DFT results

HfZrO₄ (HZO) (Pc, #7)
functional: PBE
mean Zr–neighbor distance (7 nearest neighbors): 2.172 Å